Formula; System; Functional; Remark; ²⁹Si a_iso [MHz]; Anisotropic ²⁹Si hyperfine constant b (A∥ = a + 2b) [MHz]
c-Si; vanadium interstitial, charge +1, spin 2, about D2d symmetry, nucleus: Si with 4 Si at 2.35 to 2.36 Å, 5.95 Å from the atom with the most spin, mean of 8 alike; DD-PBE0 on HSE06 geometries; "the ground state is unsure; the isotropic part lacks core polarization"; -3.46; -0.19